With r²SCAN, we obtain for platinum gold fluoride (PtAuF₆) (P1̄, No. 2) an electric field gradient Vzz at Au of -30.4 ×10²¹ V/m², an asymmetry parameter of the electric field gradient at Au of 0.25, an absolute value of the nuclear quadrupole coupling constant of gold of 402 MHz and an Au NQR frequency ν_NQR (highest line) of 203 MHz.

With r²SCAN, we obtain for intermetallic Ba₇La (Fm3̄m, No. 225) an elastic constant C11 of 9.8 GPa, an elastic constant C12 of 9.3 GPa and an elastic constant C44 of 9.8 GPa.